Simulation summary

[r2SCAN] (001) tetragonal PdBaSi3 surface (I4mm), terminated by Ba over Si and, on the other side, terminated by Pd over 2 Si: mean E_surf = 0.94 J/m2, average isotropic surface stress (positive = tensile) = 0.8 N/m
[DD-RSH-CAM] triclinic C8H13CdCl2N5O4 (P-1), chlorine vacancy (V_Cl), 2i position, fractional coordinates 0.49, 0.65, 0.1: (+/−) transition level above the valence band = 4.10 eV, (+/−) transition level below the conduction band = 2.20 eV
[r2SCAN] (0001) AlV2C MAX phase surface, terminated by V over C and, on the other side, terminated by Al over V: mean E_surf = 2.50 J/m2, average isotropic surface stress (positive = tensile) = 1.0 N/m
[r2SCAN] (10-10) 4H-Ag surface (P63/mmc), terminated by Ag over 2 Ag: E_surf = 0.96 J/m2 [expt.: Ag (Fm-3m): mean surface energy = 1.14 J/m² (crystal-vapour)]
[r2SCAN+rVV10] NbS2 (R-3m): vertical distance between the top and bottom atoms of a layer = 3.05 Å, single-layer strain on separation from the parent crystal = 0.2 %, interlayer spacing in the crystal = 6.08 Å, shortest interlayer contact = 3.59 Å
[r2SCAN] (001) monoclinic TaTi3O8 surface (P2), terminated by 2 O over Ta: work function φ = 4.08 eV
[r2SCAN] Sn0.25Y0.75MgCu4 (F-43m), chemically disordered alloy: E_f = -0.18 eV per atom
[HSE06] (101) tetragonal Tl5Se2I surface (I4/mcm), terminated by a half-occupied layer of Tl over Se, from the bulk band edges: electron affinity χ = 3.13 eV
[HSE06] (010) triclinic V4OF11 surface (P1), terminated by 2 F over V2F2, from the bulk band edges: electron affinity χ = 5.58 eV
[HSE06] (010) triclinic Co3Cr4P6O24 surface (P-1), terminated by CrO3 over P, from the bulk band edges: ionization energy = 7.55 eV
[r2SCAN+U] Co0.25Ni0.75TiO3 (R-3), chemically disordered alloy: mean magnitude of m_s(Co) inside atomic spheres = 2.58 μ_B, mean magnitude of m_s(Ni) inside atomic spheres = 1.69 μ_B, mean magnitude of m_s(O) inside atomic spheres = 0.05 μ_B
[HSE06] monoclinic ZrO2 (P21/c), gold substitutional on zirconium (Au_Zr): PL band width W(300 K) for hole capture by the -2 state = 0.73 eV